DFT results

| crystal | space group | method | mean Bader charge (Sc) [e] | mean Bader charge (Nb) [e] | mean Bader charge (O) [e] |
|---|---|---|---|---|---|
| NbO₁₂Sc₆ | No. 148 | r²SCAN | 2.11 | 2.90 | -1.30 |